DFT results

| compound | symmetry | case | method | result | experiment |
|---|---|---|---|---|---|
| (001) tetragonal tungsten disilicide surface | I4/mmm | 11.7 Å thick film | DFT (PBEsol) | surface energy per unit area 2.8 J/m^2 | - |
| Ge2InSbTe5 | Cm | - | DFT (PBE) | a 13.48 angstrom; b 6.108 angstrom; lattice constant c 9.895 angstrom; theoretical density 5.743 g cm⁻³; mean distance to the closest neighbouring atom 2.811 angstrom; average distance from In to its 6 nearest neighbors 3.103 angstrom | Ge2InSbTe5 (trigonal, P-3m1): density = 6.4356 g/cm³ (X-ray density from lattice parameters) |